Compound; Case; Method; Remark; Smallest-magnitude principal value of the ²⁹Si hyperfine tensor [MHz]; ²⁹Si A-tensor principal component of second-largest magnitude [MHz]; ²⁹Si HF tensor principal value Aii (largest in magnitude) [MHz]
Si; Crᵢ-Zn_Si associate, charge 0, spin 2, about Cs symmetry, nucleus: Si with 4 Si at 2.33 to 2.36 Å, 4.88 Å from the atom with the most spin; hybrid DFT (HSE06); the isotropic part lacks core polarization; -8.52; -8.54; -10.8
4H-SiC; Cᵢ-Sc_Si associate, 4H polytype, charge -2, spin 1/2, on the quasi-cubic site of Si, about Cs symmetry, nucleus: Si with 4 C at 1.86 to 1.89 Å, 4.41 Å from the atom with the most spin, mean of 2 alike; hybrid DFT (HSE06); the isotropic part lacks core polarization; -10.7; -10.8; -15.2